| compound | space group | functional | volume [Å³ per atom] |
|---|---|---|---|
| ordered Cd0.5Hg0.5S | No. 156 | DFT-LDA | 25 |